DFT results

When ZrTaNb in I4mm is calculated with DFT-r2SCAN, the shortest Ta–Nb distance is 2.77 Å and the shortest Zr–Nb distance is 3.03 Å. We ran DFT-r2SCAN on Co₃Th₇ in P6₃mc, hexagonal and found that its shortest Th–Co distance is 2.75 Å. When LaGd2Mg3Ir2Pt in Amm2 is calculated with DFT-r2SCAN, the shortest Mg–Pt distance is 2.67 Å, the shortest Mg–Ir distance is 2.80 Å, the shortest Gd–Ir distance is 2.99 Å and the shortest La–Ir distance is 3.02 Å. We ran DFT-r2SCAN on Au₄GeBi in F4̄3m, cubic and found that its distance between nearest gold atoms is 2.79 Å, its shortest Au–Bi distance is 3.28 Å and its shortest Au–Ge distance is 3.28 Å. We ran r²SCAN+rVV10 on PuHI in P4/nmm, tetragonal and found that its shortest Pu–H distance is 2.36 Å and its shortest H–I distance is 3.25 Å. We ran DFT-r2SCAN on Sn₆Co₇Ti₄ in R3̄m, rhombohedral and found that its shortest Co–Sn distance is 2.51 Å and its shortest Ti–Co distance is 2.52 Å. We ran DFT-r2SCAN on RuTi₅ in P4/mmm, tetragonal and found that its shortest Ti–Ru distance is 2.64 Å and its distance between nearest titanium atoms is 2.83 Å. When Np₂N in P3̄m1, trigonal is calculated with DFT-r2SCAN, the distance between nearest neptunium atoms is 2.43 Å and the shortest Np–N distance is 2.44 Å.